{"formula": "titanium sulfide (Ti5S4)", "sg": "I4/m, No. 87", "xc": "r2SCAN", "remark": "metallic, and in good metals electrons carry most of the heat", "electronic thermal conductivity κe at 300 K estimated using the Wiedemann-Franz law [W/m·K]": 5.7, "B/G ratio": 2.44, "longitudinal sound velocity [km/s]": 6.19, "speed of sound (transverse waves) [km/s]": 3.18, "average elastic wave velocity vm [km/s]": 3.56, "T_Debye [K]": 417, "theoretical minimum κL [W/m·K]": 1.1}
{"formula": "strontium bismuth oxide (Sr7Bi3O2)", "sg": "I4/mmm, No. 139", "xc": "r²SCAN+rVV10", "remark": "metallic, and in good metals electrons carry most of the heat", "electronic contribution to the thermal conductivity (WF law, PBEsol with SOC, 300 K) [W/m·K]": 8.3, "B/G ratio": 1.86, "longitudinal sound velocity [km/s]": 3.43, "speed of sound (transverse waves) [km/s]": 1.92, "average elastic wave velocity vm [km/s]": 2.14, "T_Debye [K]": 206, "theoretical minimum κL [W/m·K]": 0.42}
{"formula": "intermetallic PrTl", "sg": "Pm-3m, No. 221", "xc": "r2SCAN", "remark": "metallic, and in good metals electrons carry most of the heat", "electronic thermal conductivity κe at 300 K estimated using the Wiedemann-Franz law [W/m·K]": 19, "B/G ratio": 3.07, "longitudinal sound velocity [km/s]": 2.91, "speed of sound (transverse waves) [km/s]": 1.39, "average elastic wave velocity vm [km/s]": 1.56, "T_Debye [K]": 149, "theoretical minimum κL [W/m·K]": 0.33}
{"formula": "intermetallic NbW2Ir3", "sg": "P4/mmm, No. 123", "xc": "r2SCAN", "remark": "metallic, and in good metals electrons carry most of the heat", "electronic thermal conductivity κe at 300 K estimated using the Wiedemann-Franz law [W/m·K]": 69, "B/G ratio": 1.87, "longitudinal sound velocity [km/s]": 5.45, "speed of sound (transverse waves) [km/s]": 3.04, "average elastic wave velocity vm [km/s]": 3.39, "T_Debye [K]": 407, "theoretical minimum κL [W/m·K]": 1.0}